Si₂GeN₄ [Imma] by PBE -> highest zone-center phonon frequency of the computed cell 882.0 1/cm, mixing energy relative to Ge₃N₄ and Si₃N₄ in the Fd3̄m structure 64.80 meV atom⁻¹
ordered Mg₀.₇₅Zn₀.₂₅S [P4̄3m] by PBE -> highest zone-center phonon frequency of the computed cell 332.5 1/cm, mixing energy relative to ZnS and MgS in the F4̄3m structure 8.740 meV atom⁻¹
α-CsCl [Pm-3m] by PBEsol -> highest zone-center phonon frequency of the computed cell 115.4 1/cm
ordered Sn₀.₇₅Si₀.₂₅ [P4̄m2] by GFN1-xTB (tight binding) -> highest zone-center phonon frequency of the computed cell 340.9 1/cm, enthalpy of mixing ΔH_mix with respect to pure Fd3̄m silicon and Fd3̄m tin 84.35 meV atom⁻¹